First-principles data

r²SCAN run on near-interfacial O_i defect in a SiO2/Si3N4 stack, within amorphous Si3N4, 0.5 Å off interface 1, attached to 2 Si in charge state q = +1, to 2 Si in charge state q = -2 (remark: one site in one model; the glass itself may hold the carrier; the defect moves or rebonds away from this site; its depth differs with its charge; the same calculation in HSE06 missed its lab check) finished: ε(0/-1) − E_VBM, a-Si3N4 = 0.70 eV